Na6H4IBr (space group No. 12) was studied in HSE, where its E_f equals -0.59 eV per atom.
Ti3Ru (space group No. 225) was studied in GGA-PBEsol, where its bulk modulus K equals 167 GPa.
Zn4SSe2Te (space group No. 65) was studied in HSE, where its calculated electronic band gap equals 0.00 eV.
Sr2PtAl (space group No. 160) (+1% uniaxial strain parallel to [11-20]) was studied in GGA-PBEsol, where its lowest optical phonon frequency at Γ (imaginary shown as negative) equals 69.97 cm-1.
TiNiSi4 (space group No. 123) (ε_biax = +0.8% in the (100) plane) was studied in HSE, where its DOS within ~0.2 eV of EF equals 0.287 states/eV per atom.
Within rVV10, GeBi2SeTe3 (space group No. 160) (ε_biax = +1.2% in the (11-20) plane) is found to have a strain energy per atom of 1.884 meV/atom and a mean in-plane stress (negative in compression) of 0.750 GPa.
Within HSE, RbCN (space group No. 59) is found to have a calculated electronic band gap of 6.92 eV.
Li2CaI4 (space group No. 12) was studied in GGA-PBEsol, where its calculated electronic band gap equals 3.69 eV.
Within HSEsol, BeZn2Te3 (space group No. 156) (at a pressure of 1.5 GPa) is found to have a calculated lowest direct bandgap of 2.860 eV.
Within r²SCAN, Be2CuGaTe4 (space group No. 121) is found to have a hole effective mass mh* harmonically averaged over directions of 0.272 mₑ.
BaRh2GaAs (space group No. 107) (ε_biax = -1% in the (100) plane) was studied in PBEsol+DMFT, where its maximum long-time d-shell magnetic moment in the paramagnetic phase equals 0.041 Bohr magnetons, its max. d-shell μ_inst equals 1.172 Bohr magnetons and its m*/m_band equals 1.066.
MgCdS2 (space group No. 115) was studied in GGA-PBEsol, where its V/N equals 23.6 Å^3/atom.
Ti6Ga2N (space group P-3m1) was studied in PET-OMat-S (machine-learned potential), where its lowest optical phonon frequency at Γ (imaginary shown as negative) equals 129.7 cm-1.
Within DFT-LDA, Mg6AlIn (space group P4/mmm) (remark: doubtful: it includes the strain energy of another functional's geometry) is found to have an E_f of -0.05 eV per atom.
Within r²SCAN, Tl3AsSe3 (space group No. 160) (at a pressure of 1 GPa) is found to have a lowest optical phonon frequency at Γ (imaginary shown as negative) of 18.77 cm-1.
Within GGA-PBEsol, Bi2ScInO (space group No. 123) (remark: without LO-TO splitting) is found to have a maximum zone-center phonon frequency (no LO-TO splitting) of 501 cm-1.